Simulation summary

We ran r²SCAN on a neutral C monovacancy (site 2 of 2) in C3Si5 (I-42m) (40-atom cell) and found that its mean outward relaxation of the nearest neighbours around the defect is 0.035 Å and its maximum displacement of a host atom from its unrelaxed position is 0.370 Å.

We ran HSE on a (110) thin film of Cu2RuY8 (about 10 Å thick (on the ordered crystal's own axes), with Gd for the outermost Y) and found that its workfunction is 2.83 eV.

When a (11-20)-oriented surface of Ba3PoSe2 (P-3m1) (9.5 Å film) is calculated with GGA-PBEsol, the surface formation energy is 0.56 J/m^2.

When a neutral Zn monovacancy in ordered Mg2.5Zn0.5Ag2 (P4/mmm) (40-atom cell, from the pure elements) is calculated with DFT-LDA (remark: doubtful: it includes the strain energy of another functional's geometry), the E_f is 0.36 eV.